Calculated properties

Within r2SCAN+rVV10, Ga,V-codoped polar orthorhombic ZrO₂ (Pca2₁) with 9.38% Ga and 9.38% V on the cation sites (zero stress, one Zr₂₆Ga₃V₃O₆₄ special quasirandom structure (SQS)) (remark: the polar phase is strongly distorted) is found to have an average Bader charge per Ga atom of 2.01 e, an average Bader charge per Zr atom of 2.69 e, an average Bader charge per V atom of 2.35 e and an average Bader charge per O atom of -1.30 e.
zinc blende GaN with Sr on 4.17% of the cation sites and Hf on 4.17% of the cation sites (stress-free, one quasi-random Ga44Sr2Hf2N48 cell) was studied in r2SCAN+rVV10, where its average Bader charge per Ga atom equals 1.64 e, its average Bader charge per Hf atom equals 2.32 e, its average Bader charge per Sr atom equals 1.41 e and its average Bader charge per N atom equals -1.66 e.
Be/Hf co-doped zinc-blende GaN (8.33% Be and 8.33% Hf, as fractions of cation sites) (zero stress, one Ga₄₀Be₄Hf₄N₄₈ special quasirandom structure (SQS)) was studied in r2SCAN+rVV10, where its average Bader charge per Ga atom equals 1.64 e, its average Bader charge per Hf atom equals 2.31 e, its average Bader charge per Be atom equals 1.73 e and its average Bader charge per N atom equals -1.70 e.
(Be, Si)-codoped w-GaN with Be on 12.5% and Si on 12.5% of cation sites (zero stress, one Ga₃₆Be₆Si₆N₄₈ special quasirandom structure (SQS)) was studied in r2SCAN+rVV10, where its average Bader charge per Ga atom equals 1.67 e.